Calculated properties

Task: estimate the DFT-r2SCAN result for La2Y4NiAl2 in Immm.
Answer: volume 27.9 Å³/atom

Task: estimate the DFT-r2SCAN result for cubic AgSbKr2Cl6 in Fm-3m, #225.
Answer: magnetic moment 0.00 μB/atom

Q: What does DFT-r2SCAN give for orthorhombic CuZn2GaSe4 in Pmn2_1, #31?
A: The formation energy is -0.70 eV/atom.

Task: estimate the r2SCAN+rVV10 result for tetragonal (CNCl)4(CCl4) in I-4, #82.
Answer: calculated least direct gap 5.02 eV